Computed values

| Compound | Case | Method | Remark | Result |
|---|---|---|---|---|
| inward migration of O at the TaSi2(10-12) surface with Si termination | 9.8 oxygen adatoms per square nanometer (10 per cell), all left on the surface but the most weakly bound, which moves from its best buried site no deeper than 2.15 Å to its best site 2.15 to 4.3 Å deep | RPBE + harmonic transition-state theory on rescaled rev-vdW-DF2 geometries and vibrations | not checked against measurements; the saddle leads to a state with a displaced host atom | base-10 logarithm of the rate constant in s⁻¹ at 200 °C -26.9; base-10 logarithm of the rate constant in s⁻¹ at 300 °C -20.0; base-10 logarithm of the rate constant in s⁻¹ at 400 °C -15.1 |
| migration of atomic oxygen into the Rh(211) stepped surface | 5.6 at./nm² of adsorbed O (4 per simulation cell), surface-to-subsurface migration of the weakest-bound atom between its most stable sites, final depth up to 2.15 Å, others as surface spectators | RPBE + harmonic transition-state theory on rescaled rev-vdW-DF2 geometries and vibrations | not checked against measurements | base-10 logarithm of the rate constant in s⁻¹ at 200 °C -12.7; base-10 logarithm of the rate constant in s⁻¹ at 300 °C -8.3; base-10 logarithm of the rate constant in s⁻¹ at 400 °C -5.2 |
| inward N transport at the C54-TiSi2(131) surface terminated by both Si and Ti | axes a < b < c, the most weakly bound atom of an adsorbed layer of 5.4 N atoms/nm² (4 per cell), with the others left on the surface, from its most stable site on the surface to that up to 2.15 Å deep | rev-vdW-DF2 + harmonic transition-state theory | not checked against measurements; a lower route may have been missed | base-10 logarithm of the rate constant in s⁻¹ at 200 °C 2.6; base-10 logarithm of the rate constant in s⁻¹ at 300 °C 4.4; base-10 logarithm of the rate constant in s⁻¹ at 400 °C 5.7 |
| boron-doped amorphous silica (4 B per 15 Si, Si30B8O72 supercell) | reaction B-O + H2 → B-H + H-O of one molecule with one B-O bond, for cleavage of one typical 1.36 Å bond between the B under attack (bound to 3 O) and the departing O (bound to 1 B and 1 Si, bond angle 125°) | transition-state theory on r2SCAN+rVV10 | not checked against measurements; the glass is a bond-switching model; may be several orders of magnitude too high; the attacked bond doesn't fully break; no tunnelling or back reaction | log10(k/s⁻¹) at 25 °C, with the molecule already next to the bond -28.1; log₁₀ of the pseudo-first-order rate constant per bond in s⁻¹, in equilibrium with gas at 1 bar and 25 °C -29.6 |
| amorphous Si4O5N2 | reaction Si-O + HBr → Si-Br + H-O of one molecule with one Si-O bond, at one 1.64 Å bond picked as typical, with the attacked Si bonded to 3 O and 1 N, and the leaving O to 2 Si at an angle of 117° to the bond | transition-state theory on r2SCAN+rVV10 | not checked against measurements; a learned potential made the glass; may be several orders of magnitude too high; rough, as the saddle's unstable mode wasn't resolved; no tunnelling or back reaction | log10(k/s⁻¹) at 25 °C, with the molecule already next to the bond -5.4; log₁₀ of the pseudo-first-order rate constant per bond in s⁻¹, in equilibrium with gas at 1 bar and 25 °C -36.6 |
| N migration at Ru(10-10) (toward the bulk) | 4.3 at./nm² of adsorbed N (3 per simulation cell), surface-to-subsurface migration of the weakest-bound atom between its most stable sites, final depth up to 2.15 Å, others as surface spectators | rev-vdW-DF2 + harmonic transition-state theory | not checked against measurements | base-10 logarithm of the rate constant in s⁻¹ at 200 °C -3.9; base-10 logarithm of the rate constant in s⁻¹ at 300 °C -1.0; base-10 logarithm of the rate constant in s⁻¹ at 400 °C 1.1 |
| outward F diffusion at NiSi(010) (Ni/Si termination) | with b < a < c, the weakest-bound member of an adsorbed layer of F at 5.2 atoms/nm² (3 per cell), the others staying on the surface, from the most stable site 2.15–4.3 Å beneath the surface to the most stable site in the first 2.15 Å beneath it | rev-vdW-DF2 + harmonic transition-state theory | not checked against measurements; a whole plane shifted sideways, so it may depend on the slab's size | base-10 logarithm of the rate constant in s⁻¹ at 200 °C 3.3; base-10 logarithm of the rate constant in s⁻¹ at 300 °C 4.9; base-10 logarithm of the rate constant in s⁻¹ at 400 °C 6.1 |
| N out-diffusion at Al-terminated NiAl(100) | 1.5 N atoms/nm², from the most stable subsurface site within 2.15 Å of the surface to the most stable surface site | BEEF-vdW + harmonic transition-state theory on rescaled rev-vdW-DF2 geometries and vibrations | not checked against measurements | base-10 logarithm of the rate constant in s⁻¹ at 200 °C 10.4; base-10 logarithm of the rate constant in s⁻¹ at 300 °C 10.9; base-10 logarithm of the rate constant in s⁻¹ at 400 °C 11.2 |